* ordered GaAs0.5Sb0.5 (100) (space group Pmn2_1), 10.4 Å film: HSE06 mean distance to the nearest neighbour 2.500 Å, distance between the film's outermost nuclei 9.139 Å, shortest distance between two atoms 2.425 Å
* Pd4Pt4Fe (100) (space group I4/mmm), 8.2 Å film: r2SCAN mean distance to the nearest neighbour 2.676 Å, distance between the film's outermost nuclei 6.830 Å, shortest distance between two atoms 2.623 Å
* VSnPt2Se8 (space group C2/m), sheet, 2 layers: rVV10 mean distance to the nearest neighbour 2.535 Å, height between the outermost atoms 8.834 Å, mean spacing of the layers 5.624 Å
* Pd5MnMg4 (110) (space group P4/mmm), 8.5 Å film: r2SCAN (remark: not the ground state) mean distance to the nearest neighbour 2.679 Å, distance between the film's outermost nuclei 6.771 Å, shortest distance between two atoms 2.609 Å
* magnesium indium selenide (MgIn2Se4) (space group I-42m), (101) face, 15.5 Å film: HSE06 mean distance to the nearest neighbour 2.548 Å, distance between the film's outermost nuclei 14.64 Å, shortest distance between two atoms 2.451 Å
* PdSr3Ba2 (100) (space group Immm), 8.8 Å film: r2SCAN mean distance to the nearest neighbour 3.438 Å, distance between the film's outermost nuclei 6.871 Å, shortest distance between two atoms 2.953 Å
* WTa11 (010) (space group Cmmm), 13.9 Å film: r2SCAN mean distance to the nearest neighbour 2.782 Å, distance between the film's outermost nuclei 11.54 Å, shortest distance between two atoms 2.728 Å
* TiBa2Se4 (100) (space group I4/mmm), 12.3 Å film: r2SCAN mean distance to the nearest neighbour 2.740 Å, distance between the film's outermost nuclei 10.54 Å, shortest distance between two atoms 2.365 Å